{"formula": "Sr2PbO4 (strontium orthoplumbate)", "sg": "P21/m, No. 11", "xc": "GGA-PBEsol", "remark": "doubtful", "hole effective mass (harmonic mean over directions) [mₑ]": 2.923}
{"formula": "InSi2HS", "sg": "P3m1", "xc": "rev-vdW-DF2", "remark": "doubtful: two programs disagree under rev-vdW-DF2", "hole effective mass (harmonic mean over directions) [mₑ]": 0.431}
{"formula": "ordered Ga0.8Al0.2As", "sg": "Imm2, No. 44", "xc": "HLE17", "hole effective mass (harmonic mean over directions) [mₑ]": 0.133}
{"formula": "SnPb3Te4", "sg": "R-3m, No. 166", "xc": "r²SCAN", "remark": "doubtful", "hole effective mass (harmonic mean over directions) [mₑ]": 0.106}
{"formula": "KLaSrF6", "sg": "P3", "xc": "HSE", "remark": "doubtful", "hole effective mass (harmonic mean over directions) [mₑ]": 2.152}
{"formula": "AuK2Rb2ICl2", "sg": "P2/m, No. 10", "xc": "SOGGA", "remark": "doubtful", "hole effective mass (harmonic mean over directions) [mₑ]": 1.629}
{"formula": "PbAgLiF6", "sg": "P312, No. 149", "xc": "GGA-PBEsol", "remark": "doubtful", "hole effective mass (harmonic mean over directions) [mₑ]": 4.542}
{"formula": "GaAlCa2Sb2O10", "sg": "C2, No. 5", "xc": "r²SCAN", "remark": "doubtful", "hole effective mass (harmonic mean over directions) [mₑ]": 2.204}
{"formula": "PbAl4Sb4S", "sg": "R3m", "xc": "WC", "hole effective mass (harmonic mean over directions) [mₑ]": 0.239}
{"formula": "SnKAs", "sg": "P3m1, No. 156", "xc": "r²SCAN", "hole effective mass (harmonic mean over directions) [mₑ]": 0.382}
{"formula": "Sr2Lu2Cu2Se3S3", "sg": "Cm", "xc": "OFR2", "hole effective mass (harmonic mean over directions) [mₑ]": 0.581}
{"formula": "AlCa2LiO4", "sg": "I-42m, No. 121", "xc": "GGA-PBEsol", "remark": "doubtful", "hole effective mass (harmonic mean over directions) [mₑ]": 6.053}